First-principles data

| compound | space group | system | theory | remark | result |
|---|---|---|---|---|---|
| CH2OH adsorbed on CH2CHCH2-precovered Mo(110) with 2.7 CH2CHCH2 per nm² | - | in-plane cell area 1.12 nm² | rev-vdW-DF2 | this method missed its lab check on clean surfaces | formation energy (against CH4(g), H2O(g) and H2(g)) 0.86 eV; change in adsorption energy from the clean surface (positive if weaker) 0.38 eV |
| clean GaN(11-20) surface | - | reaction Mg (adatom) + Ga (top layer) → Mg (top layer) + Ga (adatom) (incorporation of an adatom), A = 1.14 nm² per surface cell | r²SCAN+rVV10 | - | mean length of the Mg atom's bonds to the host (as an adatom) 2.74 Å; mean length of the Mg atom's bonds to the host (in the top layer) 2.03 Å |
| amorphous Si3N4 with 4.3 NH2 and 4.3 NH per nm² | - | reaction C5H7O2* + H2 → Hacac + H* at a full inhibitor layer of acetylacetone (enol) (bound by Hacac + NH2* → C5H7O2* + NH3; 3.4 per nm²), 1.16 nm² cell, gas at 10 Pa | transition-state theory on optB88-vdW//r²SCAN+rVV10 | r2SCAN+rVV10 missed its lab check on layers' densities and losses; a higher saddle may lie on the way; its edge-sharing tetrahedra may be unusually reactive; one patch of a glass that a learned potential made; the slab has a lower form | Arrhenius activation energy of the reaction from the adsorbed state (250 °C) 2.06 eV; log10 of the rate constant of the reaction from the adsorbed state in s⁻¹ (250 °C) -9.4; log10 of the reverse rate constant in s⁻¹ (250 °C) -4.5; log10 of the reaction probability per collision (250 °C) -22.0 |
| bare AlN(10-10) | - | band of the Al-O stretch of O bonded to Al and Mo (mixed with the Mo-O stretch of O bonded to Al and Mo; motion of the slab's own bonds; one mode per cell) at the reacting site after the step MoO2Cl2 → MoO2Cl* + Cl*, in-plane cell area of 0.9 nm² | rev-vdW-DF2 | not checked against measurements; the product may have lower forms | infrared intensity (per cell, field normal to the surface) 12 km/mol |
| ZnO(10-10) (wurtzite, hydroxylated, terminal OH 3.0/nm², bridging OH 3.0/nm², H2O 3.0/nm²) | - | band of the torsion of OH2 bonded to Zn (mixed with the bend of OH bonded to Zn; 4 modes per cell), in-plane cell area of 1.3 nm² | r²SCAN+rVV10 | such values missed their lab check in r2SCAN+rVV10 | harmonic wavenumber of the band's lowest mode 796 cm-1; harmonic wavenumber of the band's highest mode 809 cm-1 |
| amorphous In-Ga-Zn oxide (In:Ga:Zn = 1:3:2) | - | O atom (bonded to 3 Ga; 3.01 Å from the defect) at an O vacancy (charge +2; the missing O was bonded to 1 Ga and 2 Zn; nearest metals Zn at 2.4 Å, Zn at 2.6 Å, Ga at 2.8 Å, Ga at 3.4 Å and Ga at 3.4 Å) | LAK on r²SCAN geometries | such values missed their lab check; a learned potential made the glass | quadrupole coupling C_Q of ¹⁷O 5.74 MHz |
| Σ13 (320)[001] symmetric tilt grain boundary in rutile SnO2 | - | - | r²SCAN | not checked against measurements | work of cleaving the perfect crystal on the boundary's planes 3.78 J/m² |
| gas-phase silylation MoH2Cp2 + SiH2Cl2 → MoH(SiHCl2)Cp2 + H2 | - | - | ωB97X-D3(BJ) | - | Mo-Si distance (new bond in the first product) 2.44 Å; Mo-Si Mayer bond order (new bond in the first product) 0.91; Hirshfeld charge on the Mo in the first product 0.32 e; H-H distance (new bond in the second product) 0.76 Å; H-H Mayer bond order (new bond in the second product) 1.00 |
| monoclinic (P21/c) Hf0.5Zr0.5O2 with La on 6.25% of the cation sites and F on 3.12% of the anion sites | - | stress-free, one quasi-random Hf15Zr15La2O62F2 cell | DFT-LDA | not checked against measurements | shortest edge of the pseudocubic cell 5.120 Å; middle edge of the pseudocubic cell 5.190 Å; longest edge of the pseudocubic cell 5.261 Å |
| gaseous Si(SiCl3)Cl2 | - | name: dichloro(trichlorosilyl)silicon | ωB97M-V without VV10//ωB97X-D3(BJ) | - | dipole moment 0.71 D |
| amorphous HfO2 with 6.7 OH per nm² | - | reaction toluidine → toluidine* (which only swaps a proton with the surface; toluidine = p-toluidine), 1.19 nm² cell | r²SCAN+rVV10 | one patch of a glass that a learned potential made | H-O distance at the transition state (a bond that the reaction forms) 0.99 Å; N-Hf distance at the transition state (a bond that the reaction forms) 2.24 Å; N-H distance at the transition state (a bond that the reaction breaks) 2.13 Å; lower bound on the transition state's imaginary frequency 407 cm-1; zero-point correction to the transition-state energy (relative to the separated reactants) 0.02 eV |
| *CH2CCHC + *O → *CHCCHC + *OH on Ru(0001) | - | - | r²SCAN+rVV10//rev-vdW-DF2 | the same calculation in rev-vdW-DF2 missed its lab check | activation barrier from the separately adsorbed reactants 1.60 eV |
| diffusion of the W self-interstitial in bulk C11b WSi2 | - | - | r²SCAN | not checked against measurements; a path might leave an antisite behind | migration barrier 1.65 eV |
| adsorbed HF on 4H-SiC(0001):H with every surface Si site bearing one H | - | not dissociated, surface concentration 1.02E14 cm-2 | r²SCAN+rVV10 | - | deformation energy of the surface 0.01 eV; deformation energy of the adsorbate 0.01 eV; interaction energy of the deformed adsorbate and surface -0.13 eV; nonlocal dispersion term of the adsorption energy -0.05 eV; zero-point energy change on adsorption 0.03 eV; highest harmonic wavenumber of the adsorbate 3923 cm-1 |
| gas-phase reaction ZnMe2 + H2S → ZnMe(SH) + CH4 | - | - | PBE0-D3(BJ) | not checked against measurements; the barrier from the reactants' complex may be much higher | activation enthalpy at 298 K (one step, from separated reactants) 62.5 kJ/mol; activation entropy at 298 K and 1 bar (one step, from separated reactants) -127 J/(mol K) |
| hydroxylated monoclinic ZrO2 (-111) surface with a bridging OH density of 4.5 nm⁻² | - | tricarbonyl(trimethylenemethane)ruthenium adsorbed on a full inhibitor layer of (dimethylamino)trimethylsilane (bound by SiMe3(NMe2) + H* → SiC3H9* + C2H7N; 3.0 per nm²), less one molecule per cell,, A = 1.33 nm² per cell | HSE06-D3(BJ)//r²SCAN+rVV10 | not checked against measurements | molecular adsorption energy (negative if bound) -0.87 eV |
| Na adatom on free-standing DV-graphene | - | - | r²SCAN+rVV10 | this method missed its lab check | binding energy (at its deepest site, against the free atom, positive if bound) 2.03 eV; energy relative to the free atom (at the transition state for passing through) 2.04 eV; energy relative to bulk Na (at its deepest site) -0.89 eV; energy relative to bulk Na (at the transition state for passing through) 3.17 eV; energy relative to an adatom on the pristine sheet (at its deepest site) -1.10 eV; energy relative to an adatom on the pristine sheet (at the transition state for passing through) 2.97 eV |
| Mo substituting for Ru at the Σ3 (112)[1-10] symmetric tilt grain boundary in CsCl-type RuAl | - | solute concentration per unit boundary area: 4.59 nm⁻² | LAK + Landauer transport | the same calculation in r2SCAN missed its lab check on pure metals' clean boundaries; the solute changed the boundary's structure; may not be converged | specific resistance added to the clean boundary's 0.802 fΩ m²; specific resistance 1.50 fΩ m²; mean electron reflection probability 67.2 %; Landauer conductance per area 0.4480 ×10¹⁵ S/m² |
| methylated amorphous SiO2 with 2.8 × 10¹⁴ Si-CH3/cm² and 1.4 × 10¹⁴ OH/cm² (SiOCH model) | - | reaction O-H* + RuCp2 → O-Ru(C5H5)* + CpH (RuCp2 = bis(cyclopentadienyl)ruthenium) at a full inhibitor layer of butylphosphonic acid (bound by BuPO3H2 + OH* → PC4H10O3* + H2O; 0.7 per nm²), A = 1.45 nm² per cell | ωB97M-V//r²SCAN+rVV10 | not checked against measurements; one patch of a glass that a learned potential made; the slab may have a lower form | transition-state energy (relative to the separated reactants) 2.13 eV; activation barrier (from the adsorbed state) 2.95 eV; shift of the transition-state energy by the inhibitor (inhibited less uninhibited surface, each at its best site) 0.48 eV; reaction energy (from the separated reactants to the adsorbed products) 1.26 eV; reaction energy (from the separated reactants to the separated products) 2.65 eV |
| Cu | Fm-3m | Al_Cu + B_i defect complex, supercell, N_sites = 108 | RPBE on rescaled r²SCAN geometries | not checked against measurements; the lone B has another site of nearly the same energy; may not be converged with the k-mesh | binding energy (of the most stable configuration found, positive if they attract) 0.021 eV |
| thermal ALD, film: CoSi2, starting surface: CoSi2(111), Si-terminated, pulse sequence: Co(CO)3(NO), SiH3CH3 | - | doses: 10 Pa for 2 s then 100 Pa for 10 s, with 5 s purges | a mean-field microkinetic model on rev-vdW-DF2 (worse than guessing on published processes) | this model missed its lab check; the model has no sink for the precursor's carbon, so any that stays limits growth; saturation is unsure, as dense layers rebuild the surface; no growth of CoSi2, with solid C favoured; that may be false, as this functional puts deposition too far uphill | net Co growth per cycle (200 °C) 0.00 atoms/nm²; net Si growth per cycle (200 °C) 0.00 atoms/nm²; net Co growth per cycle (400 °C) 0.00 atoms/nm²; net Si growth per cycle (400 °C) 0.00 atoms/nm² |
| TiN(111) ending in a complete oxygen layer at the would-be nitrogen sites, with every third O atom bonded to H | - | isopropoxodimethylaluminium adsorbed, A = 0.93 nm² per cell | r²SCAN+rVV10 | not checked against measurements | molecular adsorption energy (negative if bound) -0.71 eV |
| H-terminated Si0.5Ge0.5(100)-(2×1) surface with one H per dimer atom | - | etch step (*Ge)2GeF2 + HF(g) → (*Ge)GeF3 + *GeH (HF breaking the Ge-Ge back bond; once the site has reacted with 1 HF), surface area of 1.22 nm² per cell | RPBE//r²SCAN+rVV10 | not checked against measurements; one random arrangement of the alloy | adsorption energy before reaction (negative if bound) -0.14 eV; reaction energy (from the separated reactants to the product) 0.24 eV |
| coherent epitaxial Zn film on V(110) | - | - | rev-vdW-DF2 | the same calculation in r2SCAN+rVV10 missed its lab check on wetting; a layer relaxed to another structure in this method | energy per atom to bury the first monolayer under the substrate's top layer 0.96 eV |
| rutile GeO2 | - | (F_O–As_Ge) defect complex, defect charge of 0 | r²SCAN | such values missed their lab check | initial-state O 1s binding-energy shift from the perfect crystal (one atom 2.1 Å from the defect's centre) -0.49 eV; initial-state Ge 2p binding-energy shift from the perfect crystal (one atom 2.3 Å from the defect's centre) 0.13 eV; initial-state O 1s binding-energy shift from the perfect crystal (mean over 2 atoms 2.3 Å from the defect's centre) -0.28 eV; initial-state O 1s binding-energy shift from the perfect crystal (one atom 2.5 Å from the defect's centre) -0.21 eV; initial-state Ge 2p binding-energy shift from the perfect crystal (one atom 2.6 Å from the defect's centre) 0.31 eV; initial-state O 1s binding-energy shift from the perfect crystal (mean over 2 atoms 2.8 Å from the defect's centre) 0.24 eV |
| a parallel bilayer of GaS in AbbA BccB stacking | - | sites lettered from the bottom, anions in capitals, doped by two symmetric gates, carriers at 300 K, atoms held fixed, steps are vacuum above minus below, each extrapolated to the plane midway between the outermost atoms | rev-vdW-DF2 with spin-orbit coupling | the same calculation in r2SCAN+rVV10 missed its lab check | electrostatic potential step with 3×10¹³ electrons per cm² 0.9 mV |
| Heusler ScCu2Ga | Fm-3m | r2SCAN structure | GGA-PBEsol | - | mean Fermi velocity 6.57 ×10⁵ m/s |
| RuSi | Pm-3m | H diffusing interstitially | r²SCAN | not checked against measurements | migration barrier for diffusion in three dimensions (without zero-point energy) 0.17 eV; migration barrier for diffusion in three dimensions (with zero-point energy) 0.11 eV |
| TaN (11-22) | P-6m2 | isostructural with WC, relaxed (1×1) slab 15.4 Å thick, cleaved at a 1.03 Å layer spacing, top and bottom each terminated with Ta and N, for N lying 2.01 Å deeper than the outermost atom | r²SCAN | - | outward displacement from the bulk site 0.01 Å; lateral displacement from the bulk site 0.04 Å; Bader charge -1.61 e; shortest N-Ta distance 2.176 Å |
| Ag | Fm-3m | Ag-site Co at the energy barrier top for 1/6[11-2] shear on (111) | r²SCAN | - | magnetic moment of Co (on the site nearest the fault plane) 2.01 μB; magnetic moment of Co (far from the fault) 2.02 μB |
| dissociation of adsorbed CH3CHC into CH2CHC* and H* on Al-terminated θ-CuAl2(001) | - | - | harmonic transition-state theory on RPBE//rev-vdW-DF2 | - | log10 of the forward rate constant in s⁻¹ (200 °C) 3.1; log10 of the forward rate constant in s⁻¹ (300 °C) 4.8; log10 of the forward rate constant in s⁻¹ (400 °C) 6.0; log10 of the backward rate constant in s⁻¹ (300 °C, per site at unit coverages) 6.5 |
| methylated silica glass (SiCOH) with three Si atoms per methyl group (simulation cell Si30C10O55H30) | - | one Ne atom, bottleneck in one glass cell, ring composition 9 Si + 9 O, center-to-nearest-atom distance 2.15 Å in the unperturbed host, shortest contact r(Ne···H) = 2.27 Å | r²SCAN+rVV10 | the glass is a bond-switching model | length of the hop over the barrier 5.1 Å; largest net move of an atom of the glass in the hop over the barrier 0.2 Å; barrier of that single hop from its shallower side (at coarser settings) 0.13 eV; barrier of that single hop from its deeper side (at coarser settings) 0.14 eV |